Simulation summary

HISS gives Zn3V2O8 [P-1] (remark: without LO-TO splitting) a top optical phonon of 975 cm⁻¹.

r2SCAN+rVV10 predicts that NiCuZnAl [Cmm2] has a calculated band gap of 0.00 eV.

r²SCAN gives PdAg5 [Cmmm] (+2.4% biaxial strain in the (100) plane, other dimensions held) a lowest optical phonon at the zone centre (negative if imaginary) of 81.79 cm⁻¹.

HSE06+BSE predicts that BaZrO3 [Imma] has a binding energy of the lowest direct exciton of 0.509 eV and a refractive index at 589 nm with excitons of 2.170.

PBEsol predicts that ordered Al2Se1.5S1.5 [P1] has a hole mass (harmonic mean over directions) of 1.078 m_e, a shear modulus (Hill average) of 20.93 GPa, a Young's modulus (Hill average) of 51.38 GPa, a highest zone-centre vibration of the computed cell of 436.2 cm⁻¹, an energy of mixing from Al2Se3 and Al2S3 in the Cc structure of 4.796 meV/atom and a Poisson's ratio (Hill average) of 0.228.

LDA (VWN) gives Ca4As2HBr [R-3m] a hole mass (harmonic mean over directions) of 0.690 m_e.

r²SCAN predicts that Na2Rh [Fm-3m] has a lowest optical phonon at the zone centre (negative if imaginary) of 138.8 cm⁻¹.

HSE06 predicts that Mg4IrCu [I422] (at 10 GPa) has a lowest optical phonon at the zone centre (negative if imaginary) of 129.8 cm⁻¹.

PET-OMat-S (machine-learned potential) gives ordered Ga0.75Al0.25P0.5Sb0.5 [P3m1] (-1% uniaxial strain along [11-20]) an energy relative to the unstrained cell of 0.667 meV/atom and a uniaxial stress, positive in tension of -0.850 GPa.

PBEsol gives Ba2SrSc [P4mm] a density of states within about 0.2 eV of the Fermi level of 1.430 states/eV per atom, a shear modulus (Hill average) of 9.26 GPa, a Young's modulus (Hill average) of 22.70 GPa, a Drude plasma energy (mean over directions) of 2.022 eV, a Drude plasma energy (in the basal plane) of 2.028 eV and a Drude plasma energy (along c) of 2.011 eV.

PBEsol predicts that Ti3ZnC [P6_3/mmc] has an energy of formation of -0.46 eV per atom.

LDA gives Sn2WS5Se [P3m1] a density of states within about 0.2 eV of the Fermi level of 0.221 states/eV per atom.

vdW-DF3-opt2 gives AgBa2ReO6 [Fm-3m] a calculated smallest direct gap of 0.962 eV.

GFN1-xTB (tight binding) gives In6PAs5 [P-4m2] a volume of 27.8 Å³ per atom.

HISS predicts that VMo2 [I4/mmm] has a volume of 14.4 Å³ per atom.

r²SCAN gives Ag2HgSiS3Se [Cm] an energy of formation of -0.40 eV per atom.